Computed values

| Compound | Case | Functional | Remark | Result |
|---|---|---|---|---|
| gaseous ZnEt2(NCMe)⁻ | doublet, anion of: (acetonitrile)diethylzinc | ωB97X-D3(BJ) | the ion is at best metastable | Hirshfeld partial charge on zinc 0.40 e; stockholder (Hirshfeld) charge on each ethyl ligand -0.42 e; Hirshfeld charge on the acetonitrile ligand -0.56 e; Hirshfeld spin population ρ_spin(Zn) 0.05; Hirshfeld spin population on each ethyl ligand 0.01; Hirshfeld spin population on the acetonitrile ligand 0.93 |
| gaseous ZnMe(CH2Ph) | name: (benzyl)(methyl)zinc | ωB97X-D3(BJ) | - | Hirshfeld partial charge on zinc 0.49 e; Hirshfeld partial charge on the methyl (Me) ligand -0.23 e; Hirshfeld charge on the benzyl ligand -0.26 e |
| gaseous Zn(NEtMe)⁻ | singlet, anion of: (ethylmethylamido)zinc | ωB97X-D3(BJ) | - | Hirshfeld partial charge on zinc -0.37 e; Hirshfeld charge on the NEtMe ligand -0.63 e |
| gaseous ZnMe | name: methylzinc | ωB97X-D3(BJ) | - | Hirshfeld partial charge on zinc 0.21 e; Hirshfeld partial charge on the methyl (Me) ligand -0.21 e; Hirshfeld spin population ρ_spin(Zn) 0.76; integrated Hirshfeld spin density on the methyl group 0.24 |
| gaseous Zn(NHMe)2 | name: bis(methylamido)zinc | ωB97X-D3(BJ) | - | Hirshfeld partial charge on zinc 0.53 e; Hirshfeld charge on each methylamido ligand -0.26 e |
| gaseous ZnMe(SiMe3)⁻ | doublet, anion of: methyl(trimethylsilyl)zinc | ωB97X-D3(BJ) | the ion is at best metastable | Hirshfeld partial charge on zinc -0.05 e; Hirshfeld partial charge on the methyl (Me) ligand -0.43 e; Hirshfeld charge on the trimethylsilyl ligand -0.51 e; Hirshfeld spin population ρ_spin(Zn) 0.61; integrated Hirshfeld spin density on the methyl group 0.12; Hirshfeld spin population on the trimethylsilyl ligand 0.27 |
| gaseous ZnCpEt⁻ | doublet, rearranged, anion of: (cyclopentadienyl)(ethyl)zinc | ωB97X-D3(BJ) | the ion is at best metastable | Hirshfeld partial charge on zinc 0.07 e; Hirshfeld spin population ρ_spin(Zn) 0.69 |
| gaseous ZnMe2 | name: dimethylzinc | ωB97X-D3(BJ) | - | Hirshfeld partial charge on zinc 0.50 e; stockholder (Hirshfeld) charge on each methyl ligand -0.25 e |
| gaseous ZnMe(OiPr)⁻ | doublet, anion of: isopropoxo(methyl)zinc | ωB97X-D3(BJ) | the ion is at best metastable | Hirshfeld partial charge on zinc -0.02 e; Hirshfeld partial charge on the methyl (Me) ligand -0.41 e; net Hirshfeld charge on the OiPr ligand -0.57 e; Hirshfeld spin population ρ_spin(Zn) 0.79; integrated Hirshfeld spin density on the methyl group 0.15; Hirshfeld spin population on the isopropoxide ligand 0.05 |
| gaseous ZnEt(nPr) | name: ethyl(propyl)zinc | ωB97X-D3(BJ) | - | Hirshfeld partial charge on zinc 0.47 e; Hirshfeld charge of the ethyl ligand -0.24 e; Hirshfeld charge on the propyl ligand -0.23 e |
| gaseous ZnEt(SiMe3)⁻ | doublet, anion of: ethyl(trimethylsilyl)zinc | ωB97X-D3(BJ) | the ion is at best metastable | Hirshfeld partial charge on zinc -0.06 e; Hirshfeld charge of the ethyl ligand -0.44 e; Hirshfeld charge on the trimethylsilyl ligand -0.50 e; Hirshfeld spin population ρ_spin(Zn) 0.64; Hirshfeld spin density on the ethyl group 0.11; Hirshfeld spin population on the trimethylsilyl ligand 0.25 |
| gaseous ZnEtI⁻ | doublet, anion of: ethyliodozinc | ωB97X-D3(BJ) | - | Hirshfeld partial charge on zinc -0.02 e; Hirshfeld charge of the ethyl ligand -0.42 e; Hirshfeld partial charge on iodine -0.55 e; Hirshfeld spin population ρ_spin(Zn) 0.73; Hirshfeld spin density on the ethyl group 0.17; Hirshfeld spin population ρ_spin(I) 0.10 |
| gaseous ZnEt2(py) | name: diethyl(pyridine)zinc | ωB97X-D3(BJ) | - | Hirshfeld partial charge on zinc 0.41 e; stockholder (Hirshfeld) charge on each ethyl ligand -0.30 e; Hirshfeld charge on the pyridine ligand 0.18 e |
| gaseous Zn(OH)(acac) | name: (acetylacetonato)(hydroxo)zinc | ωB97X-D3(BJ) | - | Hirshfeld partial charge on zinc 0.58 e; Hirshfeld (stockholder) charge of coordinated OH -0.34 e; Hirshfeld partial charge on the acetylacetonate (acac) group -0.24 e |
| gaseous ZnEt(OH) | name: ethyl(hydroxo)zinc | ωB97X-D3(BJ) | - | Hirshfeld partial charge on zinc 0.54 e; Hirshfeld charge of the ethyl ligand -0.20 e; Hirshfeld (stockholder) charge of coordinated OH -0.34 e |
| gaseous ZnCl(OPh)⁻ | doublet, anion of: chloro(phenoxo)zinc | ωB97X-D3(BJ) | - | Hirshfeld partial charge on zinc 0.12 e; Hirshfeld partial charge on chlorine -0.47 e; Hirshfeld charge on the phenoxo ligand -0.65 e; Hirshfeld spin population ρ_spin(Zn) 0.83; Hirshfeld spin population ρ_spin(Cl) 0.10; Hirshfeld spin population on the phenoxo ligand 0.07 |
| gaseous ZnMeCl⁺ | doublet, cation of: chloro(methyl)zinc | ωB97X-D3(BJ) | - | Hirshfeld partial charge on zinc 0.76 e; Hirshfeld partial charge on the methyl (Me) ligand 0.36 e; Hirshfeld partial charge on chlorine -0.12 e; Hirshfeld spin population ρ_spin(Zn) 0.20; integrated Hirshfeld spin density on the methyl group 0.72; Hirshfeld spin population ρ_spin(Cl) 0.08 |
| gaseous Zn(SH)⁻ | singlet, anion of: (sulfanyl)zinc | ωB97X-D3(BJ) | - | Hirshfeld partial charge on zinc -0.38 e; total Hirshfeld charge of the mercapto group -0.62 e |
| gaseous Zn(OiPr)⁻ | singlet, anion of: isopropoxozinc | ωB97X-D3(BJ) | - | Hirshfeld partial charge on zinc -0.35 e; net Hirshfeld charge on the OiPr ligand -0.66 e |
| gaseous Zn(iBu)⁺ | singlet, cation of: isobutylzinc | ωB97X-D3(BJ) | - | Hirshfeld partial charge on zinc 0.74 e; Hirshfeld charge on the isobutyl ligand 0.26 e |
| gaseous Zn(NCO)2⁺ | doublet, cation of: bis(isocyanato)zinc | ωB97X-D3(BJ) | - | Hirshfeld partial charge on zinc 0.86 e; least positive Hirshfeld charge on one isocyanato ligand -0.19 e; most positive Hirshfeld charge on one isocyanato ligand 0.33 e; Hirshfeld spin population ρ_spin(Zn) 0.02; lowest Hirshfeld spin population on one isocyanato ligand 0.09; highest Hirshfeld spin population on one isocyanato ligand 0.89 |
| gaseous Zn(OH)(Me-amd)⁻ | doublet, anion of: (N,N'-dimethylacetamidinato)(hydroxo)zinc | ωB97X-D3(BJ) | the ion is at best metastable | Hirshfeld partial charge on zinc 0.02 e; Hirshfeld (stockholder) charge of coordinated OH -0.49 e; Hirshfeld charge on the N,N'-dimethylacetamidinato ligand -0.53 e; Hirshfeld spin population ρ_spin(Zn) 0.75; OH ligand Hirshfeld spin population 0.10; Hirshfeld spin population on the N,N'-dimethylacetamidinato ligand 0.15 |
| gaseous ZnMe(NHtBu)⁺ | doublet, cation of: (tert-butylamido)(methyl)zinc | ωB97X-D3(BJ) | - | Hirshfeld partial charge on zinc 0.62 e; Hirshfeld partial charge on the methyl (Me) ligand -0.09 e; Hirshfeld charge on the tert-butylamido ligand 0.47 e; Hirshfeld spin population ρ_spin(Zn) 0.05; integrated Hirshfeld spin density on the methyl group -0.01; Hirshfeld spin population on the tert-butylamido ligand 0.96 |
| gaseous ZnH(OtBu) | name: (tert-butoxo)hydridozinc | ωB97X-D3(BJ) | - | Hirshfeld partial charge on zinc 0.47 e; Hirshfeld partial charge on the terminal hydrogen bound to the central zinc -0.15 e; net Hirshfeld charge on the OtBu ligand -0.32 e |